Computed values

gaseous Hacnac⁺, doublet, cation of: 4-methylamino-3-penten-2-one by ωB97X-D3(BJ) -> r(N–H) 1.033 Å, r(C–O) 1.226 Å
an O vacancy with added NH near the interface of amorphous Al2O3 on amorphous InGa3Zn2O8, 0.7 Å into the amorphous Al2O3 from interface 1 by r²SCAN (remark: one site in one model; this method missed its lab check) -> N–H interatomic distance, q = 0 1.016 Å, nitrogen–hydrogen harmonic stretching wavenumber, charge state 0 3467 cm⁻¹, anharmonic N-H stretch wavenumber, charge state 0 3303 cm⁻¹, harmonic N-D bond-stretching wavenumber, charge state q = 0 2533 cm⁻¹, anharmonic N–D stretching-mode wavenumber (q = 0) 2446 cm⁻¹
complex of added H and an N dangling bond (two Si nearest neighbors) in the vicinity of the Si3N4/Si(001) interface, 4.4 Å deep in a-Si3N4, measured from interface 1 by r²SCAN (remark: one site in one model; this method missed its lab check) -> N–H interatomic distance, q = 0 1.014 Å, nitrogen–hydrogen harmonic stretching wavenumber, charge state 0 3513 cm⁻¹, anharmonic N-H stretch wavenumber, charge state 0 3363 cm⁻¹, harmonic N-D bond-stretching wavenumber, charge state q = 0 2567 cm⁻¹, anharmonic N–D stretching-mode wavenumber (q = 0) 2486 cm⁻¹
a regular Si-Si bond with added NH near the interface of SiO2 on Si(001) (model 3), 1.6 Å into the Si from interface 1 by r²SCAN (remark: one site in one model; this method missed its lab check) -> N–H interatomic distance, q = 0 1.014 Å, nitrogen–hydrogen harmonic stretching wavenumber, charge state 0 3509 cm⁻¹, anharmonic N-H stretch wavenumber, charge state 0 3359 cm⁻¹, harmonic N-D bond-stretching wavenumber, charge state q = 0 2564 cm⁻¹, anharmonic N–D stretching-mode wavenumber (q = 0) 2484 cm⁻¹
N dangling bond (backed by three Ga) with added H near the interface of SiO2 on GaN(1-100), 1.0 Å from interface 1 on the GaN side by r²SCAN (remark: one site in one model; this method missed its lab check) -> N–H interatomic distance, q = 0 1.023 Å, nitrogen–hydrogen harmonic stretching wavenumber, charge state 0 3424 cm⁻¹, anharmonic N-H stretch wavenumber, charge state 0 3278 cm⁻¹, harmonic N-D bond-stretching wavenumber, charge state q = 0 2502 cm⁻¹, anharmonic N–D stretching-mode wavenumber (q = 0) 2423 cm⁻¹
an N dangling bond (backed by two Si) with added H near the interface of Si2N2O on Si(001), 3.2 Å into the amorphous Si2N2O from interface 2 by r²SCAN (remark: one site in one model; this method missed its lab check) -> N–H interatomic distance, q = 0 1.012 Å, nitrogen–hydrogen harmonic stretching wavenumber, charge state 0 3545 cm⁻¹, anharmonic N-H stretch wavenumber, charge state 0 3396 cm⁻¹, harmonic N-D bond-stretching wavenumber, charge state q = 0 2590 cm⁻¹, anharmonic N–D stretching-mode wavenumber (q = 0) 2510 cm⁻¹
V_O with NH added, near the amorphous Al2O3/amorphous InGaZn4O7 interface, 0.2 Å deep in a-Al2O3, measured from interface 1 by r²SCAN (remark: one site in one model; this method missed its lab check) -> N–H interatomic distance, q = 0 1.007 Å, nitrogen–hydrogen harmonic stretching wavenumber, charge state 0 3584 cm⁻¹, anharmonic N-H stretch wavenumber, charge state 0 3434 cm⁻¹, harmonic N-D bond-stretching wavenumber, charge state q = 0 2619 cm⁻¹, anharmonic N–D stretching-mode wavenumber (q = 0) 2538 cm⁻¹
complex of one oxygen vacancy and added NH near the boundary between an amorphous SiO2 film and the underlying amorphous InGaZnO4 (atomistic model 2), 1.2 Å deep in a-InGaZnO4, measured from interface 1 by r²SCAN (remark: one site in one model; this method missed its lab check) -> N–H interatomic distance, q = 0 1.019 Å, nitrogen–hydrogen harmonic stretching wavenumber, charge state 0 3448 cm⁻¹, anharmonic N-H stretch wavenumber, charge state 0 3295 cm⁻¹, harmonic N-D bond-stretching wavenumber, charge state q = 0 2520 cm⁻¹, anharmonic N–D stretching-mode wavenumber (q = 0) 2438 cm⁻¹
an O vacancy with added NH near the interface of amorphous HfO2 on amorphous In2O3, 1.3 Å into the amorphous In2O3 from interface 1 by r²SCAN (remark: one site in one model; the passivant doesn't stay bonded at the defect; this method missed its lab check) -> N–H interatomic distance, q = +4 1.019 Å, nitrogen–hydrogen harmonic stretching wavenumber, charge state +4 3321 cm⁻¹, anharmonic N-H stretch wavenumber, charge state +4 3122 cm⁻¹, harmonic N-D bond-stretching wavenumber, charge state q = +4 2427 cm⁻¹, anharmonic N–D stretching-mode wavenumber (q = +4) 2320 cm⁻¹
an N dangling bond (backed by three Ga) with added H near the interface of Si3N4 on the polar faces of Al0.25Ga0.75N, 1.0 Å into the Al0.25Ga0.75N from interface 2, the N face, (000-1), of Al0.25Ga0.75N against Si3N4 by r²SCAN (remark: one site in one model; this method missed its lab check) -> N–H interatomic distance, q = 0 1.025 Å, nitrogen–hydrogen harmonic stretching wavenumber, charge state 0 3317 cm⁻¹, anharmonic N-H stretch wavenumber, charge state 0 3125 cm⁻¹, harmonic N-D bond-stretching wavenumber, charge state q = 0 2424 cm⁻¹, anharmonic N–D stretching-mode wavenumber (q = 0) 2321 cm⁻¹